Calculated properties

Zr2BC (10-10) (R-3m), 4.8 Å film by AM05 -> surface energy γ 2.8 J/m2
IrCo6 (10-11) (R-3), 8.3 Å film by PET-OMat-S (machine-learned potential) -> surface energy γ 2.5 J/m2
ordered In0.5Al0.5N (11-20) (P3m1), 5.0 Å film by PBE -> surface energy γ 1.5 J/m2
ScAlO3 (11-20) (R3c), 7.6 Å film by rigid-ion Morse (force field) -> surface energy γ 2.1 J/m2